1. BH3 adsorbed on bare Cu(111), coverage 1.14 per nm², intact: vdW-DF2 shortest bond length between an B atom of the adsorbate and an Cu atom of the surface 2.29 Å